| Crystal | Symmetry | Case | Method | Remark | Result |
|---|---|---|---|---|---|
| GaSiTe | No. 164 | - | r²SCAN+D4 | - | V/N 26.7 Å³ per atom |
| Au₃In | No. 194 | (0001) slab | r²SCAN+rVV10 | - | specific surface energy 1.11 J/m² |
| GeSeS | No. 15 | - | an optimally tuned hybrid with spin-orbit coupling | - | calculated E_gap 3.35 eV |
| Ca₁₅Mg₆Sb₄As₂S₁₂ | No. 143 | - | r²SCAN+rVV10 | - | net magnetic moment μ 0.00 Bohr magnetons per atom |
| M-type GdTaO₄ | No. 15 | (010) slab, against: SiC | HSE06, as a correction to r²SCAN | - | HSE06-calculated ionization energy (IE) 8.46 eV; electron affinity (EA) from the HSE06 hybrid functional 2.77 eV |
| LuScMg₄Rh₄ | No. 65 | - | DFT (r2SCAN) | - | crystallographic density Dx 7.07 g cm⁻³; E_hull (compound itself excluded from the hull) 10 meV/atom; cohesive energy per atom 4.37 eV per atom; density of states at the Fermi level 0.36 per eV per atom |
| Ca₄Fe₅Ni₆ | No. 189 | - | DFT (r2SCAN) | - | formation energy per atom 0.05 eV per atom |
| CsLaTe2 | Cmcm | - | r²SCAN+rVV10 | - | crystallographic density Dx 5.23 g cm⁻³; cohesive energy per atom 4.23 eV per atom |
| Ni₂₆Bi₁₅S₁₆ | No. 1 | (001) slab | DFT (r2SCAN) | on the NiS2 side of (001), next to Ni | ΔE‡_diss(H₂*, r²SCAN) 0.04 eV; H₂ dissociated-state energy with the fragments next to each other (r2SCAN meta-GGA) -0.68 eV; ETS(H₂ dissociation, r²SCAN) -0.54 eV |
| SrGe₂ | No. 164 | - | r²SCAN+rVV10 | - | formation energy per atom -0.59 eV per atom |
| Pr₅Si₄ | No. 191 | - | DFT (r2SCAN) | - | formation energy per atom -0.72 eV per atom |
| LiBaP | P4/nmm | (001) surface | DFT (r2SCAN) | - | ionization potential 1.92 eV |